Calculated properties

Crystal & System & Method & Remark & Phonon thermal conductivity at 200 K [W m⁻¹ K⁻¹] & Phonon thermal conductivity at 400 K [W m⁻¹ K⁻¹] & Phonon thermal conductivity at 600 K [W m⁻¹ K⁻¹] \\
\hline
ZB GaAs & C interstitial, neutral charge state, spin moment 2 μ$_B$, defect density 1×10²⁰ cm⁻³ & PBEsol (partly with r2SCAN force constants) + T-matrix and Boltzmann transport & the same calculation in r2SCAN missed its lab check; leaves out scattering by the defect's spin or reorientation; from a small supercell, whose images affect the defect strongly & 29.4 & 16.4 & 11.4 \\
zinc-blende GeSi & Mg-on-Si substitution, 1×10²⁰ neutral defects per cm³, each with 2 unpaired electrons, host modeled as ordered & HSE06 (partly with r2SCAN force constants) + T-matrix and Boltzmann transport & the same calculation in r2SCAN missed its lab check; leaves out scattering by the defect's spin or reorientation; the change in the bonds probably reaches beyond the atoms calculated; rough, as its electronic state depends on the k-points; the real, disordered material conducts heat much less well & 58.6 & 35.1 & 26.9 \\
zinc-blende InAs & Nb-on-In substitution, charge state +1, 1 unpaired electron, free-carrier scattering neglected, defect concentration 1 × 10²⁰ cm⁻³ & r2SCAN + T-matrix and Boltzmann transport & this method missed its lab check on dopants that give free carriers; the defect's scattering is probably a little low; leaves out scattering by the defect's spin or reorientation; the host's gap nearly or wholly closes in this functional; sensitive to a small gap between the defect's levels & 21.0 & 11.5 & 7.76 \\
Si-I & Ta interstitial, defect conc. 1E20/cm3, q = +2, 3 unpaired e⁻, excl. free-carrier scattering & HSE06 (partly with r2SCAN force constants) + T-matrix and Boltzmann transport & the same calculation in r2SCAN missed its lab check on dopants that give free carriers; leaves out scattering by the defect's spin or reorientation & 66.0 & 41.7 & 31.9 \\